MgYPt2Si2 (magnesium yttrium platinum silicide) (space group P-3m1), (11-20) surface plane, thickness t = 10.5 Å; HSE; vacuum work function 4.26 eV
Fe5BrO8 (space group Pmm2), far pair; GGA-PBEsol; density of states within about 0.4 eV of the Fermi energy 0.794 states/eV per atom; spin polarization near EF -66.01 %; net μ_spin per cell 29.96 μ_B; max. atomic spin moment ms 3.713 μ_B